DFT results

(10-10) hexagonal InCu4Mn surface in P63mc, no. 186, 4.2 Å thick film by r2SCAN meta-GGA → surface formation energy 1.37 J/m^2
trigonal BiHgNaF6 in P3, no. 143, neutral interstitial H atom, calculated in a cell of 27 atoms by MGGAC → calculated maximum bandgap in the neighbourhood of the Fermi energy 2.929 eV, calculated highest occupied to lowest unoccupied eigenvalue gap 0.462 eV
MgV2O2F8 in C2/m, sheet, 3 layers by rVV10 → calculated E_g^dir 3.225 eV
tetragonal Au3BaGe in P4/nmm, no. 129 by r2SCAN meta-GGA → V/N 23.4 Å3/atom
theta-Al2Cu in I4/mcm, Na substituting for Al, 25% Na by DFT-LDA → near-Fermi-level density of states (DOS, window half-width ≈ 0.4 eV) 0.334 states/eV per atom
rhombohedral Cu6Pd in R-3m, no. 166, neutral Pd-on-Cu antisite defect (site 3 of 3), calculated in a cell of 28 atoms by MGGAC → near-Fermi-level density of states (DOS, window half-width ≈ 0.4 eV) 0.293 states/eV per atom
TiO2-II, Ir dopant on a Ti site, 1-in-8 replacement by DFT-LDA → total spin magnetic moment of the cell 1 Bohr magnetons, highest spin magnetic moment among all atomic sites 0.523 Bohr magnetons
monoclinic Au2Fe7AlZr2 in P21, no. 4, dopant pair: middle by HISS (remark: doubtful: it includes the strain energy of another functional's geometry) → pair interaction energy E_int (negative values indicate attraction) 0.130 eV
monoclinic PdPtTe2Se2 in P21/c, no. 14, P dopant on a Se site, 1-in-8 replacement by PET-OMat-S (machine-learned potential) (remark: doubtful: it includes the strain energy of another functional's geometry) → energy of substitution -0.02 eV
Ti2MoAu in Fm-3m by optB88-vdW → near-Fermi-level density of states (DOS, window half-width ≈ 0.2 eV) 0.989 states/eV per atom, average band velocity magnitude at E_F 3.017 10⁵ m/s
SnGe in R3m, neutral Ge vacancy (site 3 of 7), 42-atom cell by r2SCAN meta-GGA → average outward displacement of the defect's nearest neighbors -0.578 angstrom, largest displacement of a host atom 1.895 angstrom
NaH3O2 in Pbca, sheet, 2 layers by rVV10 → electron affinity 1.61 eV